{"compound": "monoclinic LiSeSbS", "space_group": "Pm", "system": "applied [001]–[010] shear of +3%", "method": "PET-OMat-S (machine-learned potential)", "E_strain [meV per atom]": 0.769, "shear stress τ [GPa]": 0.357}
{"compound": "T-YNbO4", "system": "+2.4% equibiaxial strain in (001)", "method": "PBEsol", "E_strain [meV per atom]": 13.80, "average in-plane stress (tensile positive) [GPa]": 7.195}
{"compound": "trigonal Y3As2Bi", "space_group": "P-3m1", "system": "+1.6% equibiaxial strain in (0001)", "method": "PET-OMat-S (machine-learned potential)", "E_strain [meV per atom]": 4.274, "average in-plane stress (tensile positive) [GPa]": 1.561}
{"compound": "tetragonal YRu2GeSi", "space_group": "I4mm", "system": "+3% (001) biaxial strain, out-of-plane dimension fixed", "method": "rMS-RPBEl", "E_strain [meV per atom]": 33.76, "average in-plane stress (tensile positive) [GPa]": 9.822}